When B2C (Cm) is calculated with HSE06, the E_form is 0.25 eV atom⁻¹.